First-principles data

formula	space group	case	theory	result
MgVF6	C2/m	C2/m ordering, 100% unlike pairs	hybrid DFT (HSE06)	calculated band gap Eg 3.22 eV
InAl4P4As	R3m	lattice fixed to that of GaAl4P4As	hybrid DFT (HSE06)	average nearest-neighbor distance ⟨dNN⟩ 2.354 Å; average of the 4 shortest interatomic distances from the In site 2.465 Å